Sr2TiO3F2 (P4/nmm) | DFT-PBEsol | hole conductivity effective mass (directional harmonic mean) 1.453 m_0